Compound	Case	Theory	Remark	Result
melt-quenched amorphous aluminum boron oxide (Al$_{0.8}$B$_{0.2}$O$_{1.5}$)	-	DFT-r2SCAN	a learned potential made the glass	static relative permittivity ε$_r$ 7.645
melt-quenched amorphous hafnium silicon oxide (Hf$_{0.78}$Si$_{0.22}$O$_2$)	-	r²SCAN+rVV10	a learned potential made the glass; this method failed its lab check; its conductivities tend to be low	thermal conductivity at 100 K from Allen-Feldman theory 0.355 W/mK; thermal conductivity at 150 K from Allen-Feldman theory 0.483 W/mK; thermal conductivity at 200 K from Allen-Feldman theory 0.580 W/mK; thermal conductivity at 250 K from Allen-Feldman theory 0.652 W/mK; thermal conductivity at 400 K from Allen-Feldman theory 0.772 W/mK; thermal conductivity at 500 K from Allen-Feldman theory 0.810 W/mK
amorphous Nb78La22 oxide	-	r²SCAN+rVV10	a learned potential made the glass; this method failed its lab check; its conductivities tend to be low	thermal conductivity at 600 K from Allen-Feldman theory 0.860 W/mK
melt-quenched amorphous TiBaNbO$_x$ (Ti:Ba:Nb = 54:24:22)	-	DFT-r2SCAN	a learned potential made the glass	static relative permittivity ε$_r$ 21.616
amorphous Ta2O5	interstitial O, mean over sites	DFT-HSE06	this method missed its lab check; a learned potential made the glass	vertical level position in the gap measured from E$_V$, charge change +1 to 0 3.89 eV; unrelaxed charge transition level, energy below E$_{CBM}$, +1 → 0 in the +1 geometry 0.99 eV; vertical level position in the gap measured from E$_V$, charge change -1 to -2 3.70 eV; unrelaxed charge transition level, energy below E$_{CBM}$, -1 → -2 in the -1 geometry 1.18 eV; vertical level position in the gap measured from E$_V$, charge change -2 to -1 0.19 eV; unrelaxed charge transition level, energy below E$_{CBM}$, -2 → -1 in the -2 geometry 4.66 eV
melt-quenched amorphous B$_{0.421}$C$_{0.274}$N$_{0.305}$:H (5 at.% H, mass density 2.965 g cm⁻³)	-	r²SCAN+rVV10	a learned potential made the glass; the glass is under strong stress	average Z*(B) 1.85 e; average Z*(C) -0.50 e; average Z*(H) 0.17 e; average Z*(N) -2.14 e
melt-quenched amorphous TaMgSiHfO$_x$ (Ta:Mg:Si:Hf = 51:29:12:8)	-	DFT-r2SCAN	a learned potential made the glass	static relative permittivity ε$_r$ 14.209
melt-quenched amorphous aluminum hafnium silicon oxide (Hf/(Al+Hf+Si) = 0.15, Si/(Al+Hf+Si) = 0.09)	-	r²SCAN+rVV10	a learned potential made the glass; this method failed its lab check; its conductivities tend to be low	κ at 300 K in the Allen-Feldman model 1.14 W/mK; thermal diffusivity κ/(ρc) at 300 K 0.470 mm²/s
melt-quenched amorphous GaO (atomic ratio Ga:O = 40:60)	gallium-site molybdenum (Mo$_\text{Ga}$), mean over sites, Fermi level at the valence band's top, against bcc Mo and α-Ga	DFT-r2SCAN	the same calculation in HSE06 failed its lab check; a learned potential made the glass	formation energy in charge state +3 -3.96 eV; formation energy in charge state +2 -2.77 eV; formation energy in charge state +1 -0.87 eV; formation energy in charge state 0 1.82 eV; formation energy in charge state -1 5.54 eV
amorphous Hf72Ti28 oxide	-	r²SCAN+rVV10	a learned potential made the glass	clamped-ion relative permittivity 4.73; total static dielectric constant 21.4
amorphous As45Te55	-	r²SCAN+rVV10	a learned potential made the glass	harmonic phonon specific heat at 100 K 0.187 J g⁻¹ K⁻¹; harmonic phonon specific heat at 150 K 0.212 J g⁻¹ K⁻¹; harmonic phonon specific heat at 200 K 0.223 J g⁻¹ K⁻¹; harmonic phonon specific heat at 250 K 0.229 J g⁻¹ K⁻¹; harmonic phonon specific heat at 300 K 0.232 J g⁻¹ K⁻¹; harmonic phonon specific heat at 400 K 0.236 J g⁻¹ K⁻¹
amorphous In70Ga30 oxide	-	r²SCAN+rVV10	a learned potential made the glass	average Z*(Ga) 2.95 e; average Z*(In) 3.24 e; average Z*(O) -2.10 e
melt-quenched amorphous Ge–Sb–S (17 at.% Ge, 33 at.% Sb and 50 at.% S)	-	r²SCAN+rVV10	a learned potential made the glass; its conductivities tend to be high	Cahill minimum lattice thermal conductivity at 300 K 0.34 W/mK; high-temperature minimum thermal conductivity (Cahill model) 0.35 W/mK; longitudinal wave velocity 2.67 km s⁻¹; transverse sound velocity 1.52 km s⁻¹
amorphous Ga14Si6Te80	-	r²SCAN+rVV10	a learned potential made the glass	ρ 5.346 g/cm3; elastic modulus 20.544 GPa; average number of nearest neighbors per atom 2.657; average distance between bonded atoms 2.706 Å; formation energy per atom -0.042 eV per atom
amorphous As45S34Se21	-	r²SCAN+rVV10	a learned potential made the glass	clamped-ion relative permittivity 7.34; total static dielectric constant 10.5
melt-quenched amorphous Ge–Te–Se (26 at.% Ge, 34 at.% Te and 40 at.% Se)	-	r²SCAN+rVV10	a learned potential made the glass	ρ 4.774 g/cm3; elastic modulus 17.504 GPa; average number of nearest neighbors per atom 2.540; average distance between bonded atoms 2.508 Å; formation energy per atom -0.080 eV per atom